Simulation summary

| Formula | Case | Functional | Remark | Result |
|---|---|---|---|---|
| am-In2O3 | O atom (bonded to 3 In; 2.81 Å from the defect) at two interstitial H from a split H2 (charge 0; as one H on metal and a hydroxyl; the metals nearest to either H are In at 1.9 Å, In at 2.1 Å, In at 2.6 Å, In at 2.6 Å and In at 3.1 Å) | DFT-r2SCAN | not checked against measurements; a learned potential made the glass; includes a lasting rearrangement of the glass; with the core hole its sign may differ | O 1s XPS binding energy shift (initial-state approximation) referenced to the mean of all O sites in the defect-free film -0.14 eV; initial-state ΔBE(O 1s) vs. the same atom without the defect -0.03 eV |
| *MoO2Cl2 → *MoOCl2 + *O on Mo(321) predosed with aluminum to 5.4 atoms nm⁻² | supercell area of 1.11 nm² | rev-vdW-DF2 | this method missed its lab check on clean surfaces' barriers | E_a,app (from the gas-phase reactant) -4.84 eV; transition-state energy relative to that on the clean surface, both referenced to the gas phase 1.05 eV |